Computed values

## ordered Ge0.2Si0.8C (space group P3m1)
GGA-PBEsol results
bulk modulus B: 215 GPa

## Fe2AlSi (space group P4/mmm)
r²SCAN results
bulk modulus B: 233 GPa

## ThRhAs (space group F-43m), keeping the ThRhSb lattice
r²SCAN results
bulk modulus B: 81 GPa

## BaSrSbCl (space group R3m)
r²SCAN results
bulk modulus B: 23 GPa